r2SCAN ΔSCF on r2SCAN+rVV10 geometries predicts that a surface N atom (bonded to 4 Si; 1.9 Å below the adsorbate-free surface's top heavy atom; one of 3 alike) beside intact adsorbed SiMe3(NMe2) on bare β-Si3N4(10-10) (coverage 0.76 per nm²) (remark: its lab check passed, but had no case like this; a bond of the surface opens) has a N 1s BE (vs. E_vac of the adsorbate-free surface, one-point calibration to experiment) of 404.09 eV, a nitrogen 1s core-electron binding energy shift (ΔCEBE) from the same level in the substrate of 0.58 eV, a N 1s CLS in the initial-state approximation, relative to the substrate peak of 1.04 eV and a N 1s final-state shift vs. the substrate line of -0.46 eV.